amorphous SiO$_{2}$ with a surface Si-CH$_{3}$ density of 4.1 nm⁻², C atom (in a molecule with no bond to the surface; bonded to 3 H and N; one of 4 alike) of intact adsorbed Hf(NEtMe)4, areal coverage of 0.69 per square nanometer / r2SCAN ΔSCF on r2SCAN+rVV10 geometries (remark: not checked against measurements; one small patch, and a learned potential made the glass) / C 1s core-level shift relative to C bonded to 3 H and one N in gas-phase Hf(NEtMe)4 -0.67 eV / initial-state contribution to the C 1s core-level shift relative to C bonded to 3 H and N in gas-phase Hf(NEtMe)4 -0.24 eV / contribution of final-state effects to the C 1s XPS shift relative to carbon bonded to 3 H and N in gaseous tetrakis(ethylmethylamido)hafnium -0.43 eV